Compound  Symmetry  Functional  Result
GdNi4Si  Cmmm, no. 65  DFT-r2SCAN  formation enthalpy -0.56 eV per atom
Cs3CoCl7  P21/c, no. 14  r2SCAN+U+rVV10  conduction-band effective mass at 24° from the a axis 2.3 m₀; electron effective mass along an axis tilted 14 degrees from [101] 2.5 m₀